Simulation summary

Formula	Symmetry	System	Theory	Result	lab value
rutile-type O2Ta	-	-	DFT (r2SCAN)	density 10.06 g/cc; decomposition energy (negative if stable) 84 meV atom⁻¹; cohesive energy (E_coh) 7.35 eV/atom; density of states at the Fermi level 0.37 per eV per atom	density 10 g/cm³ (tetragonal, 298 K)
O8Pt3Sr2	R-3m	spin-restricted	DFT (r2SCAN)	formation energy -1.49 eV/atom	-
PbTi2O6	C2/m	(20-1) surface	r2SCAN+U	surface energy σ 0.97 J/m^2	-
CFNaO3Rb2	C2	-	diffusion Monte Carlo on cohesion (with LDA's fixed nodes, against r2SCAN)	ΔE_coh (DMC − DFT) 0.05 eV/atom	-
ScSn2	I4_1/amd	-	DFT (r2SCAN)	density 6.64 g/cc; decomposition energy (negative if stable) -10 meV atom⁻¹; cohesive energy (E_coh) 3.99 eV/atom; density of states at the Fermi level 0.47 per eV per atom	-
Bi2O6S	C2/c	(310)-oriented surface	r2SCAN+rVV10	surface energy σ 0.69 J/m^2	-
CoNbV	Amm2	-	DFT-PBEsol	shear modulus G 85 GPa; Young's modulus of elasticity 226 GPa	-
ZnC5PO3NH6Cl2	P21/c	-	DFT (r2SCAN)	electronic dielectric permittivity ε_el (r2SCAN meta-GGA) 2.65	-
Pd5Sr	P6/mmm	-	the RPA on formation and cohesion (on r2SCAN's orbitals)	cohesive energy E_coh from ACFDT-RPA 3.59 eV/atom; energy of formation from the elements within the RPA -0.356 eV/atom	-
Li8O6Ti	R-3	-	DFT (r2SCAN)	density 2.70 g/cc; decomposition energy (negative if stable) 15 meV atom⁻¹; cohesive energy (E_coh) 4.62 eV/atom	-
CoSe10Ti5	P-1	-	DFT (r2SCAN)	density 5.42 g/cc; decomposition energy (negative if stable) 2 meV atom⁻¹; cohesive energy (E_coh) 4.55 eV/atom; density of states at the Fermi level 0.38 per eV per atom	-
As2Ti3Zr	I4mm	-	DFT (r2SCAN)	shear modulus G 71 GPa; Young's modulus of elasticity 182 GPa	-